Calculated properties

Task: estimate the DFT (LDA) result for a 2D slab of SnSTe (parallel-stacked bilayer, Te on top of Te).
Answer: average DOS within approximately ±0.2 eV of the Fermi level 0.332 states/eV per atom